DFT results

Task: estimate the r²SCAN result for tetragonal Cr7N (space group P4/nmm, #129).
Answer: density 6.57 g/cm^3, ΔE vs. competing phases 8 meV/atom, E_coh per atom 3.86 eV atom⁻¹ and density of states at the Fermi level 0.07 per eV per atom

Task: estimate the r²SCAN result for hexagonal TiVN2 (space group P6_3/mmc, #194).
Answer: maximum local moment m_max 1.12 μ_B, net magnetization 0.00 T, abs(P(E_F)) 0.00 % and energy by which FM order is favored over the best competing order -119.3 meV per magnetic atom

Q: What does HSE give for triclinic Ge2ON2 (space group P-1, #2)?
A: The calculated bandgap is 3.08 eV.

Task: estimate the r²SCAN result for orthorhombic AlTiTaN4 (space group Pmma, #51).
Answer: net magnetization 0.00 μB/atom

Q: What does r²SCAN give for GeV2S4 (space group P-3m1)?
A: The shear modulus is 39 GPa and the Young's modulus is 99 GPa.

Task: estimate the r2SCAN+rVV10 result for trigonal SrMn2P2 (space group P-3m1, #164).
Answer: volume 20.9 Å³ per atom

In the lab, TeO2 (orthorhombic, Pbca) shows a formation enthalpy of -1.12 eV/atom.
Task: estimate the r2SCAN+rVV10 result for tellurite (TeO2) (spin-unpolarized).
Answer: formation enthalpy -1.11 eV atom⁻¹

Q: What does r²SCAN give for tetragonal ScMgMn2Ge2 (space group P4mm, #99)?
A: The net magnetization is 0.00 μB/atom.